DFT results

transition-state theory on rev-vdW-DF2//r²SCAN+rVV10 (no better than guessing on published processes) gives the initial uptake of tetrakis(dimethylamido)zirconium after the inhibitor acetic acid (100 Pa; a full layer wherever it stays) on clean copper (111) versus OH-terminated amorphous SiO₂ (4.1 OH/nm²) (precursor at 10 Pa) (remark: this method missed its lab check on sticking probabilities; first steps on ideal surfaces, not a film's selectivity; one patch of a glass that a learned potential made; the limits are for a further step that takes 1 s or no time; the slab has a lower form; this approach missed its lab check on selectivity; uptake on Cu(111) is rough; uptake on SiO2 is rough) a lower limit of log10 of the uptake-rate ratio Cu(111)/SiO₂ at 150 °C of -13.3 and an upper limit of the common logarithm of the uptake rate on Cu(111) divided by that on SiO₂, 150 °C of -4.7.